rhombohedral Li$_2$TaNbO$_6$ [R$\bar{3}$], (11$\bar{2}$0) surface, d$_{slab}$ = 10.4 Å by WC (remark: doubtful: the cells may differ in a second way, such as a distortion that only some of them made, so their differences needn't come from the stated change) -> valence band maximum below the vacuum level 6.8 eV
GeO2, (001) film, about 7 Å thick by DFT-r2SCAN -> valence band maximum below the vacuum level 7.4 eV
monoclinic indium monosulfide [C2/m], two-dimensional crystal, layer number N = 1 by PBE+D3(BJ) -> valence band maximum below the vacuum level 5.8 eV
beta-copper gallium oxide, (100) surface, d$_{slab}$ = 8.0 Å by DFT-PBEsol -> valence band maximum below the vacuum level 5.2 eV